First-principles data

RPBE predicts that the P_Si substitutional defect at the (110) twin boundary of MnP-type NiSi (1.47 at/nm² of solute) (remark: not checked against measurements) has a ΔE_seg, most stable site, referenced to the like site in bulk NiSi (negative for binding) of -0.08 eV.